Compound & Symmetry & System & Functional & Remark & Result \\
\hline
amorphous In-Ga-Zn-O (In:Ga:Zn = 3:1:2) & - & In atom (bonded to 6 O; 3.71 Å from the defect) at interstitial H (charge -1; as a hydroxyl; nearest metals Ga at 2.3 Å, In at 2.7 Å, In at 2.7 Å, Zn at 3.1 Å and In at 3.2 Å) & r²SCAN & not checked against measurements; a learned potential made the glass; metals trap two of the electrons, and in HSE06 such forms are almost never as stable as charge +1; includes a lasting rearrangement of the glass; without the cell's charged background, about 0.2 eV higher per unit of positive charge; with the core hole its sign may differ & initial-state In 1s core-level shift (CLS) from the mean In binding energy in the defect-free film -0.73 eV; change in the atom's initial-state In 1s binding energy on introducing the defect -0.07 eV \\
the reaction Ru(PF2)* → Ru* + PF2* on Ru(0001) & - & - & harmonic transition-state theory on rev-vdW-DF2 & this method missed its lab check on barriers; the saddle has no imaginary mode on a rigid slab & log10 of the forward rate constant in s⁻¹ at 200 °C 7.7; log10 of the forward rate constant in s⁻¹ at 300 °C 8.5; log10 of the forward rate constant in s⁻¹ at 400 °C 9.1; log10 of the reverse rate constant in s⁻¹ at 300 °C, per site at unit coverages 7.5 \\
polar orthorhombic Hf₀.₅Zr₀.₅O₂ doped with 6.25% Al (cation-site basis) with both compensating (1.56%) and uncompensated (3.12%) vacancies on the O sites & - & unstressed, one Hf₁₅Zr₁₅Al₂O₆₁ special quasi-random structure, single-domain, long axis labelled 1, positive 3 along the polarization relative to the fluorite parent phase & r2SCAN+rVV10 & not checked against measurements & e33 piezoelectric coefficient -1.55 C/m2; e31 piezoelectric coefficient -1.72 C/m2; e32 piezoelectric coefficient -1.24 C/m2; e15 piezoelectric coefficient -0.32 C/m2; e24 piezoelectric coefficient 0.81 C/m2 \\
the gas-phase reaction SiF → Si + F & - & - & PBE0-D3(BJ) & - & reactant Si-F distance to the leaving group 1.612 Å; sum of Wiberg-Mayer bond orders to the leaving ligand 0.82; relaxed force constant of the dissociating bond 473 N/m; sum of Bader atomic charges over the leaving ligand in the reactant -0.88 e; electronic dissociation energy to frozen fragments 578 kJ/mol \\
CH3F adsorbed on Si-terminated MnP-type RhSi(011) (axes b < a < c) & - & - & rev-vdW-DF2 & this method missed its lab check on binding energies & adsorption free energy in the harmonic approximation at 200 °C and 10 Pa 0.72 eV; adsorption free energy in the harmonic approximation at 300 °C and 10 Pa 0.92 eV; adsorption free energy in the harmonic approximation at 400 °C and 10 Pa 1.11 eV \\
interstitial O in amorphous Ga-Zn-O with an Ga/Zn atomic ratio of 1/5 & - & site hosting a peroxo group at defect charge 0, each O bound to two Zn (1.99, 2.02 Å for one and 2.05, 2.12 Å for the other), Fermi level at the bottom of the conduction band, with respect to 1/2 O₂ & HSE06 (relaxed in HSE06) & a learned potential made the glass; not checked against measurements, and a related check on crystals missed; one site in one model & ΔEf (charge 0) 0.62 eV; ΔEf (charge -1) -0.60 eV; ΔEf (charge -2) -1.84 eV \\
rock salt titanium carbide & No. 225 & point defect Zr_Ti & r²SCAN & not checked against measurements & isotropic elastic dipole (positive for lattice expansion) 10.5 eV \\
germanium (100) surface in the 2×1 reconstruction with one hydrogen atom at each end of every dimer & - & etch step (*Ge)2(*GeH)GeF + HF(g) → (*Ge)2GeF2 + *GeH2 (HF breaking the Ge-Ge dimer bond), 1.28 nm² supercell & r2SCAN+rVV10 & so low a frequency is only rough & lower bound for the imaginary wavenumber at the transition state 146 cm⁻¹ \\
bare Mo(110) & - & MoOCl4 adsorbed on a full inhibitor layer of (dimethylamino)trimethylsilane (bound by SiMe3(NMe2) → SiC5H14N* + ½ H2; 2.0 per nm²), 1.54 nm² cell, gas at 10 Pa & transition-state theory on optB88-vdW//r2SCAN+rVV10 & not checked against measurements; the inhibitors move aside, over an unknown barrier; with estimated vibrations & log10(equilibrium coverage) of the molecularly adsorbed species at 400 °C, as a fraction of sites and with reactions neglected 0.0 \\
Cl-substituted a-InGaZnO₄ (initially bare, 1.7 O nm⁻² replaced, 2 Cl for each) & - & surface unit cell of 1.16 nm² & r2SCAN+rVV10 & from a provisional projection; one patch of a glass that a learned potential made & average ICOHP of the Cl-Ga bonds for added Cl coordinated to 1 Ga -7.52 eV; mean BO(Cl–Ga) by ICOBI, added Cl bonded to 1 Ga 0.96 \\
methylated a-SiO₂ representing SiOCH, with surface densities of 2.8 nm⁻² for Si-CH₃ and 1.4 nm⁻² for OH & - & tris(acetylacetonato)ruthenium adsorbed on a full inhibitor layer of bis(dimethylamino)dimethylsilane (bound by SiMe2(NMe2)2 + H* → SiC4H12N* + C2H7N; 0.7 per nm²), 1.45 nm² surface unit cell & r2SCAN+rVV10 & not checked against measurements; crowded by its periodic images; one patch of a glass that a learned potential made; the slab may have a lower form & molecular adsorption energy (negative if bound) -1.05 eV \\
the gas-phase dissociative ionization e⁻ + GeF(NH2)2 → GeF(NH2) + NH2⁺ + 2 e⁻ & - & - & CCSD(T)//ωB97X-D3(BJ) & not checked against measurements & reaction threshold energy from thermochemistry at 0 K 12.48 eV \\
amorphous In-Ga-Zn-O (In:Ga:Zn = 10:1:1) & - & O atom (bonded to 3 In and 1 Zn; 2.82 Å from the defect) at interstitial H (charge -1; as a hydroxyl; nearest metals Zn at 2.3 Å, Ga at 2.4 Å, In at 2.6 Å, In at 2.6 Å and In at 2.9 Å) & LAK on r2SCAN geometries & such values missed their lab check; a learned potential made the glass; it may ionize in a larger cell; metals trap two of the electrons, and in HSE06 such forms are almost never as stable as charge +1; includes a lasting rearrangement of the glass & ¹⁷O quadrupolar coupling constant C_Q 2.36 MHz \\
gaseous WSCl & - & name: chlorosulfidotungsten & binary-encounter-Bethe (BEB) theory on Hartree-Fock orbitals with an ωB97M-V threshold & not checked against measurements; Hartree-Fock's electronic state may differ from DFT's & total electron impact ionisation cross-section at 70 eV 11.4 Å²; total electron impact ionisation cross-section at 100 eV 10.9 Å²; total electron impact ionisation cross-section at 200 eV 8.35 Å²; total electron impact ionisation cross-section at 500 eV 4.79 Å²; total electron impact ionisation cross-section at 1000 eV 2.88 Å² \\
gas-phase reaction Mo(iPr)Cl5 → MoCl5 + iPr & - & - & PBE0-D3(BJ) & - & reactant Mo-C distance to the leaving group 2.267 Å; sum of Wiberg-Mayer bond orders to the leaving ligand 0.70; relaxed force constant of the dissociating bond 92 N/m; sum of Bader atomic charges over the leaving ligand in the reactant 0.16 e; electronic dissociation energy to frozen fragments 172 kJ/mol \\
amorphous In-Ga-Zn-O (In:Ga:Zn = 2:1:1) & - & Zn atom (bonded to 5 O; to 4 O without the defect; 2.94 Å from the defect) at an O vacancy (charge 0; the missing O was bonded to 2 In and 1 Ga; nearest metals Ga at 1.6 Å, In at 1.9 Å, In at 2.6 Å, Zn at 2.7 Å and Zn at 2.9 Å) & LAK on r2SCAN geometries & such values missed their lab check; a learned potential made the glass & ⁶⁷Zn quadrupole coupling constant (C_Q) 14.2 MHz \\
Si–O bond cleavage in Si(OH)F₂-OSiH₃ (SiO₂ cluster model) by HF with HCl in aqueous solution & - & 3 extra explicit H2O, [preassociated etchant] = 1 M, associative mechanism & r2SCAN-D4/SMD//B3LYP-D4 & this method missed its lab check & ΔGRC relative to isolated reactants (T = 25 °C) 19.0 kJ/mol; first transition-state free energy with respect to infinitely separated reactants (silicon–fluorine bond formation and hydrogen transfer, 25 °C) 42.3 kJ/mol; G_rel of the intermediate (adduct, 25 °C, separated reactants as reference) 23.8 kJ/mol; G_rel of transition state 2 (H transfer and Si–O bond rupture, 25 °C, zero at the isolated reactants) 41.5 kJ/mol; ΔG of the product complex vs. separated reactants (25 °C) 14.9 kJ/mol \\
wurtzite AlN & P63mc & Pb on Al's site, charge +1 & GGA-PBEsol & from a small supercell, whose images affect the defect strongly & Pb–N distance to the 3 nearest N neighbors 2.11 Å; k_stretch(Pb–N) for the 3 nearest N atoms 12.1 eV/Å²; 4th shortest Pb–N interatomic distance 2.14 Å; k_stretch(Pb–N) for the 4th nearest N 10.1 eV/Å² \\
O-site F in amorphous In-Zn mixed oxide ([In]:[Zn] = 1:5) & - & on a fourfold-coordinated O site with Zn (2.02, 2.04, 2.05 Å) and In (2.30 Å) neighbors in the pristine host & r²SCAN & a learned potential made the glass; not checked against measurements; one site in one model; the ion has left its site, so it's more like an interstitial near a neutral vacancy; in a larger cell the conduction band may take its electrons & (−/+) charge transition level below the CBM -0.95 eV \\
Si dangling bond (backed by two Si and one O) near the interface of SiO2 on Si(001) under 1.5% biaxial compression & - & 0.8 Å deep in Si, measured from interface 2 & TASK & one site in one model; one charge is only metastable; the same calculation in HSE06 failed its lab check & (0/-1) charge transition level above the Si VBM 1.08 eV \\
Mo native oxide, modeled as a-MoO₃ with 4.1 OH/nm² & - & reaction O-H* + Hf(NMe2)4 → O-Hf(NMe2)3* + HNMe2 (Hf(NMe2)4 = tetrakis(dimethylamido)hafnium) at a full inhibitor layer of (dimethylamino)trimethylsilane (bound by SiMe3(NMe2) + H* → SiC3H9* + C2H7N; 2.7 per nm²), 1.46 nm² surface unit cell & rev-vdW-DF2//r2SCAN+rVV10 & not checked against measurements; a surface atom is drawn up, over an unknown barrier; from a constrained structure, not a true saddle; its electronic state is in doubt; may be too low, as electrons probably enter the slab's coarsely sampled conduction band; one patch of a glass that a learned potential made; the top may be a constrained point on the way into the layer & transition-state energy relative to the separated reactants 0.14 eV \\
dissociation of adsorbed SiBr₂ into SiBr* and Br* on Si-terminated C54 TiSi₂(111) & - & - & harmonic transition-state theory on RPBE//rev-vdW-DF2 & - & log10 of the forward rate constant in s⁻¹ at 200 °C 8.3; log10 of the forward rate constant in s⁻¹ at 300 °C 9.1; log10 of the forward rate constant in s⁻¹ at 400 °C 9.6; log10 of the reverse rate constant in s⁻¹ at 300 °C, per site at unit coverages 9.6; base-10 logarithm of the reactive sticking coefficient at 300 °C 0.0 \\
aqueous-phase [RuF(OH)(H₂O)₄]2+ & - & six-coordinate octahedral, total spin 1 & B3LYP-D4/C-PCM with no outer waters & - & O–H distance for the bond involving the most positive hydrogen atom 0.976 Å; zero-point energy (ZPE) 319.7 kJ/mol; CN of Ru 6 \\
free-standing rutile (P42/mnm) TiO₂(100) slab with 6 cation layers & - & (2×2) cell, 3 H₂O(ads)/54 Å² on each side & one-shot HSE06 on r2SCAN+rVV10 orbitals and geometries & not checked against measurements; sensitive to the arrangement of H & IP − IP_bare (each from the bulk valence band edge and averaged over both faces) -1.17 eV \\